Calculated properties

r2SCAN+rVV10 gives orthorhombic Ca3SbAs (Pnma, No. 62) a compression modulus of 40 GPa. r2SCAN+rVV10 gives Hf16Ta2CdGa4C12Bi4 (P-3m1) a magnetization M of 0.00 Bohr magnetons per atom. r2SCAN gives tetragonal Sc7GaN7 (P4/mmm, No. 123) a mass per unit volume of 4.54 g cm⁻³, a cohesive energy (E_coh) of 6.25 eV atom⁻¹ and a DOS at the Fermi level of 0.132 per eV per atom. r2SCAN+rVV10 predicts that tetragonal AgAu2TaSe4 (P-42m, No. 111) has a compression modulus of 30 GPa.